| Compound | Case | Functional | Remark | Result |
|---|---|---|---|---|
| melt-quenched amorphous AlHfO (atomic ratio Al:Hf:O = 25:12.5:62.5) | C interstitial, mean of the individual site values | DFT-HSE06 | this method missed its lab check; a learned potential made the glass; only 3 of 6 sites gave a value | vertical level above valence band (charge +2 to +3) -0.28 eV; vertical level below conduction band (charge +2 to +3) 6.10 eV |
| melt-quenched amorphous ZrSiO (atomic ratio Zr:Si:O = 16.7:16.7:66.7) | Fe substitutional on Si, mean of the individual site values | DFT-HSE06 | this method missed its lab check; a learned potential made the glass | vertical level above valence band (charge -2 to -1) 2.46 eV; vertical level below conduction band (charge -2 to -1) 3.11 eV |
| amorphous La2O3 | interstitial C, mean over sites | DFT-HSE06 | this method missed its lab check; a learned potential made the glass; only 1 of 3 sites gave a value | vertical level above valence band (charge +3 to +2) 4.42 eV; vertical level below conduction band (charge +3 to +2) 0.50 eV |
| melt-quenched amorphous SiNO (atomic ratio Si:N:O = 36.4:18.2:45.5) | Cl interstitial, mean of the individual site values | DFT-HSE06 | this method missed its lab check in oxides; a learned potential made the glass; HSE06 spreads holes too much in silica | vertical level above valence band (charge +1 to 0) 4.59 eV; vertical level below conduction band (charge +1 to 0) 0.94 eV; vertical level above valence band (charge 0 to -1) 3.13 eV; vertical level below conduction band (charge 0 to -1) 2.41 eV |